First-principles data

Pd15CuZn4 in P4/mmm, No. 123 by r2SCAN meta-GGA → unscreened Drude plasma frequency ħω_p 5.56 eV, lowest bare plasma energy over all polarisations 5.43 eV, plasmonic quality factor −ε1/ε2 at 633 nm 0.54, αs (opaque sample) 29 %, visible transmittance T_vis at a film thickness of 10 nm 25 %, hyperbolic window width 0.00 eV